DFT results

crystal	system	method	remark	Arrhenius E_a of the reaction from the adsorbed state at 250 °C [eV]	log10 of the forward rate constant from the adsorbed state (s⁻¹) at 250 °C	log10(k_rev/s⁻¹) at 250 °C	log10 of the reaction probability per impingement at T = 250 °C
methylated a-SiO2 representing SiOCH, with surface densities of 2.8 nm⁻² for Si-CH3 and 1.4 nm⁻² for OH	reaction [C4H12NSi]* + Ru(chd)(CO)3 → [C4H12NSi]Ru(chd)(CO)2* + CO (Ru(chd)(CO)3 = tricarbonyl(1,3-cyclohexadiene)ruthenium) at a full inhibitor layer of bis(dimethylamino)dimethylsilane (bound by SiMe2(NMe2)2 + H* → SiC4H12N* + C2H7N; 0.7 per nm²), in-plane cell area 1.45 nm², pressure of the gas 10 Pa	transition-state theory on ωB97M-V//r2SCAN+rVV10	not checked against measurements; an unconfirmed saddle; one patch of a glass that a learned potential made; the slab may have a lower form; with estimated vibrations	1.78	-4.5	4.8	-16.9